* CaAgBi2 (P4/nmm, No. 129): GGA-PBEsol elastic stiffness constant C33 68.84 GPa, elastic stiffness constant C44 15.86 GPa, Poisson's ratio (Voigt–Reuss–Hill average) 0.329, polycrystalline longitudinal elastic wave velocity v_l 2.925 km s⁻¹, speed of sound (shear waves, polycrystal) 1.477 km s⁻¹, elastic Debye temperature θ_D 166.2 K
* HfVSe4 (P21/m), spins alternating (010) planes: r2SCAN+D3(BJ) magnetic moment per atom 0.03 μ_B/atom
* CdBe4S3Te2 (Imm2), +3.38% shear strain between [001] and [100]: GGA-PBEsol computed direct band gap 1.207 eV
* NiAgCuAl (Pmmm, No. 47), +3% biaxial strain in (001), no Poisson relaxation: LAK density of states within about 0.2 eV of the Fermi energy 0.438 states/eV per atom, average Fermi velocity 5.855 10⁵ m/s